With r²SCAN+rVV10, we obtain for RbKBaSiTe₄ (I222, No. 23) a volume of 37 Å³ per atom.
With DFT-HSE06, we obtain for Sr2CoMnSi2O10 (P-1) a calculated band gap of 1.9 eV.
Calculations on YSc2Rh (Pnma) with DFT-r2SCAN yield a density of 5.03 g/cm³, an energy above competing phases of 23 meV/atom, a cohesive energy of 4.93 eV/atom and a states at Fermi level of 0.93 per eV per atom.
With r²SCAN+D4, we obtain for GeBi₄Br₂ (R3̄m, No. 166) a bulk modulus of 27 GPa.
Calculations on BeWO4N4 (Cm) with r²SCAN+rVV10 yield a volume of 12 Å³ per atom.
With r²SCAN+rVV10, we obtain for the (110) facet of LaCu₃ (Immm, No. 71) a work function of 3.1 eV.
With the study of a defect (r²SCAN, against HSE06's band edges), we obtain for Cu on Zn's site in K2ZnTe2 (Ibam) a defect's formation energy in mid-gap, under the growth that favours it of -0.01 eV.
Calculations on GeSClF (Pna2₁, No. 33) with DFT-HSE06 yield a net moment of 0.0 μB per atom.
With DFT-r2SCAN, we obtain for ordered Ta₀.₅Nb₀.₅Pt₂ (C2/m, No. 12) an energy of formation of -0.8 eV per atom.
With DFT-r2SCAN, we obtain for the (10-10) surface of MnAuSe2 (P63/mmc) a work function of 5.5 eV.
With DFT-HSE06, we obtain for AlSiTe₃ (P3̄1m, No. 162) a calculated least direct gap of 1.86 eV.
With r²SCAN+rVV10, we obtain for KSc₂₁Te₃₂ (P2/m, No. 10) a bulk modulus of 41 GPa.